Simulation summary

Q: What does vdW-DF-cx give for neutral antisite S on the Mo sublattice (next to 5 S and 1 Se) in Mo3TiS7Se (space group Pm) (24-atom supercell)?
A: The N(E) within ~0.4 eV of EF is 0.431 states/eV per atom.

Q: What does HSE06 hybrid DFT give for Sc substituting for Ge (site 1 of 2) in GeSe2 (space group Fdd2) (1 in 12)?
A: The calculated largest energy gap near the Fermi level is 1.083 eV, the calculated E_gap (HOMO-LUMO) is 0.000 eV and the maximum local spin moment is 0.166 μ_B.
In the lab, undoped GeSe2 (amorphous) shows an optical gap of 2.24 eV (298 K, approximate).

Task: estimate the PBEsol+DMFT result for a neutral Al-on-Fe antisite in FeCo3Al2 (space group P4/mmm) (24-atom cell).
Answer: highest long-lived on-site d-electron moment in the paramagnetic (PM) phase 2.601 μ_B and largest unscreened (instantaneous) d-shell local moment 2.805 μ_B

Task: estimate the HSE06 hybrid DFT result for CaRbCl3 (space group P4/mbm).
Answer: average volume per atom 30.8 Å³/atom

Task: estimate the DFT (PBEsol) result for CuSeO4 (space group C2/c).
Answer: maximum local spin moment 0.614 μ_B
When CuSeO4 (Pnma) is measured, the ordered moment is 0.9 μB (for Cu, 7.2 K).

Task: estimate the DFT (PBEsol) result for KFrI2 (space group R-3m).
Answer: average volume per atom 50.4 Å³/atom

Task: estimate the TM result for an In-on-Pd substitution in Ag3PdBa4 (space group Pmm2) (1/4 substitution).
Answer: N(E) within ~0.4 eV of EF 0.746 states/eV per atom

Q: What does MACE-MPA-0 (machine-learned potential) give for a Cl-on-Se substitution (site 4 of 4) in NbMo2VSe8 (space group P-6m2) (1/24 substitution) (remark: doubtful: it includes the strain energy of another functional's geometry)?
A: The substitutional energy is -0.86 eV.

Task: estimate the HSE06 hybrid DFT result for Hg2Fr8AsP3 (space group Pm).
Answer: formation energy from the elements -0.35 eV per atom

Q: What does PBEsol+DMFT give for a Si-on-Ga substitution (14-fold site) in Ga3CoSc (space group Pm-3m) (1/18 substitution)?
A: The highest long-lived on-site d-electron moment in the paramagnetic (PM) phase is 0.209 μ_B and the largest unscreened (instantaneous) d-shell local moment is 1.407 μ_B.

Q: What does DFT (PBEsol) give for In substituting for Al in MnAlSi (space group Pnma) (1 in 8)?
A: The calculated largest energy gap near the Fermi level is 0.280 eV and the calculated E_gap (HOMO-LUMO) is 0.280 eV.

Q: What does LC-ωPBE give for a neutral Cl-site vacancy in MoCs2Cl4I2 (space group I4/mmm) (36-atom supercell) (remark: doubtful: the k-mesh, or the interpolation on it, may be too coarse)?
A: The calculated largest energy gap near the Fermi level is 2.460 eV and the calculated E_gap (HOMO-LUMO) is 2.460 eV.

Task: estimate the r2SCAN meta-GGA result for the (100) surface of Ta6Ru5Rh (space group C2/m) (6.2 Å film).
Answer: N(E) within ~0.2 eV of EF 0.861 states/eV per atom

Q: What does MACE-MPA-0 (machine-learned potential) give for a neutral Ba-site vacancy (20-fold site) in Rh7Ba3B2 (space group C2/m) (supercell size: 36 atoms, reference: pure elements)?
A: The E_f is 2.12 eV.

Task: estimate the PET-OMAD-S (machine-learned potential) result for a neutral Nb vacancy (site 1 of 2) in ZrNb3N4 (space group P-6m2) (32-atom cell, from the pure elements).
Answer: E_f 2.76 eV

Task: estimate the r²SCAN+D3(BJ) result for a neutral Se-site vacancy (site 3 of 7) in Ta2Hf2Se7Te (space group Pm) (supercell size: 24 atoms, reference: pure elements).
Answer: E_f 2.38 eV

Q: What does r2SCAN meta-GGA give for the (001) surface of KNaRu2O6 (space group C2/c) (13.7 Å film) (remark: not the ground state; doubtful)?
A: The valence band maximum below the vacuum level is 4.65 eV.

Q: What does HLE17 give for Mg6S5Te (space group C222) (remark: doubtful)?
A: The direction-averaged hole mass mh (harmonic mean) is 1.352 m₀.

Task: estimate the rMS-RPBEl result for W2VGeSi5(110) (space group I4mm) (6.8 Å slab).
Answer: work function φ 4.14 eV

Q: What does DFT (PBEsol) give for Ho2SbO2 (space group I4/mmm)?
A: The formation energy from the elements is -2.61 eV per atom.

Task: estimate the PBEsol+SOC result for TlU2Se6 (space group Immm).
Answer: net magnetic moment μ 0.30 μB per atom

Q: What does MACE-MPA-0 (machine-learned potential) give for InSnI3 (space group R-3)?
A: The bulk modulus K is 10 GPa.

Q: What does r2SCAN meta-GGA give for YScAl2O6 (space group Pmn21) (remark: doubtful)?
A: The average electron effective mass is 5.77 m₀.

Task: estimate the DFT (PBEsol) result for Hf2ScCaN4 (space group Imma).
Answer: average volume per atom 11.9 Å³/atom

Task: estimate the r2SCAN meta-GGA result for L21 AlRh2Mn.
Answer: N(E) within ~0.2 eV of EF 0.588 states/eV per atom, average vF 3.131 10⁵ m/s, spin polarisation of the electronic states near the Fermi level 61.57 % and maximum local spin moment 3.836 μ_B

Task: estimate the r2SCAN meta-GGA result for Cu3NiNb2Ti2 (space group Pmm2).
Answer: density ρ 7.667 g/cm3, mean nearest-neighbour distance 2.555 angstrom, cell length a 3.091 angstrom, lattice constant b 6.195 angstrom, cell parameter along the c axis 6.004 angstrom and mean bond length at the Ti site for 14-fold coordination 2.864 angstrom

Task: estimate the DFT (PBEsol) result for AuPdYMg (space group F-43m).
Answer: average volume per atom 19.2 Å³/atom

Q: What does r²SCAN0 give for a neutral Br vacancy (site 1 of 4) in PBr5 (space group Pbcm) (48-atom cell)?
A: The calculated E_gap (HOMO-LUMO) is 1.956 eV, the total spin moment per cell is 1 μ_B and the maximum local spin moment is 0.199 μ_B.

Task: estimate the r2SCAN meta-GGA result for Nb4Si3 (space group I4/mmm).
Answer: N(E) within ~0.4 eV of EF 0.507 states/eV per atom

Task: estimate the r²SCAN+SOC result for Zr7Hf2 (space group P-62m).
Answer: N(E) within ~0.2 eV of EF 1.022 states/eV per atom

Task: estimate the r2SCAN meta-GGA result for the (100) surface of SrCuZn3 (space group Cmcm) (9.0 Å film).
Answer: work function φ 3.55 eV

Q: What does r²SCAN+SOC give for fcc Pd(311) (3.5 Å slab)?
A: The N(E) within ~0.2 eV of EF is 1.900 states/eV per atom.